Within GGA-PBEsol, Li substituting for Fe in MnFe2Si (space group Fm-3m) (1 in 16) is found to have a density of states N(E) averaged over approximately EF ± 0.4 eV of 0.762 states/eV per atom, a spin polarisation near the Fermi level of 82.56 %, a total magnetic moment per cell of 23 μ_B and a maximum spin magnetic moment on a single atom of 2.496 μ_B.
Within r²SCAN, HgMoNiIr (space group I4/mmm, tetragonal) is found to have a transverse elastic wave velocity in the polycrystal of 2.153 km s⁻¹ and a θD from elastic constants of 291.2 K.
the ordered Mg2Si0.25Sn0.75 (1 1 1) surface (space group Pm-3m, cubic) (7.7 Å film) was studied in HSE, where its IP equals 3.68 eV.
Within HSE, a Va_Fe× center in Mg2Fe3P (space group R-3m, rhombohedral) (24-atom cell, from the pure elements) (remark: not the ground state; doubtful: it includes the strain energy of another functional's geometry) is found to have a ΔEf of 0.39 eV.